DFT results

According to PBEsol, an Al-for-Ni substitution (Al_Ni) (site 1 of 2) in triclinic Zr2Ni2P3 in P-1 (1-in-8 replacement) has a density of states N(E) averaged over approximately EF ± 0.4 eV of 0.403 states/eV per atom.